DFT results

[HSE06] CoCu2Ni2 [I4mm, #107] (remark: doubtful: it includes the strain energy of another functional's geometry): formation energy per atom = 0.08 eV/atom
[HSE06] Zn2HfSnO6 [R3, #146], (2,2) superlattice: formation energy per atom = -2.22 eV/atom
[HSE06] MgAs2 [I4122, #98]: Voigt–Reuss–Hill shear modulus = 20.29 GPa, E_VRH = 52.43 GPa, c11 = 50.94 GPa, c12 = 37.35 GPa, c13 = 29.65 GPa, c33 = 89.28 GPa
[SCAN+rVV10] TiCu2 [P6/mmm] (remark: doubtful: the cell isn't fully relaxed): mean atomic volume = 12.7 Å3/atom
[HSE06] NbCu2 [Fd-3m]: DOS within ~0.4 eV of EF = 0.531 states/eV per atom, spin polarization near the Fermi level = -29.44 %, maximum spin magnetic moment on a single atom = 1.072 μB
[r²SCAN] Hg2SnGeAs2P2 [C2], 1 + 1 superlattice: formation energy per atom = 0.00 eV/atom
[LDA] Ru6Co4CuNi [P3m1, #156], (1,1) superlattice (remark: doubtful: it includes the strain energy of another functional's geometry): formation energy per atom = 0.13 eV/atom
[r²SCAN] Lu2SbBi [R-3m, #166]: mean atomic volume = 28.9 Å3/atom